Crystal; System; Functional; Vertical displacement of GeO at 14.9 fs [Å]; Vertical displacement of GeO at 32.14 fs [Å]; Vertical displacement of GeO at 56.14 fs [Å]; Vertical displacement of GeO at 86.14 fs [Å]; Vertical displacement of GeO at 125.14 fs [Å]; Vertical displacement of GeO at 170.14 fs [Å]
(100) germanium substrate, originally bare with buckled dimers in a p(2×2) pattern, that has taken up 6.3 × 10¹⁴ O atoms cm⁻²; recoil ejection of GeO from the surface, kick along the outward normal to the group GeO as a whole with ligands that it shared with its neighbours, which has 1 Ge-O and 1 O-Ge bonds to the surface and whose Ge is outermost, 1.28 nm² cell at 0 K, one trajectory after a recoil of 7.037 eV; r2SCAN molecular dynamics; 0.550; 1.03; 1.52; 2.00; 2.51; 3.00